UO2(NO3)2·6H2O (Cmc21): theory against experiment

### Formation energy
| source | value | notes |
|---|---|---|
| r2SCAN+rVV10 | -1.204 eV/atom | calculated |
| lab | -3197.8 kJ/mol for UO2(NO3)2(H2O)6, or -1.1429 eV/atom | formation enthalpy, 298 K |
| lab | -3167.5 kJ/mol for UO2(NO3)2(H2O)6, or -1.132 eV/atom | formation enthalpy, single crystal, 298.15 K, solution calorimetry |
| lab | -3200 kJ/mol for UO2(NO3)2(H2O)6, or -1.144 eV/atom | formation enthalpy, 298 K |
| lab | -3177 kJ/mol for UO2(NO3)2(H2O)6, or -1.135 eV/atom | formation enthalpy, orthorhombic, 298 K |

### Density
| source | value | notes |
|---|---|---|
| r2SCAN+rVV10 | 3.02 g/cm³ | calculated |
| lab | 2.81 g/cm³ | orthorhombic |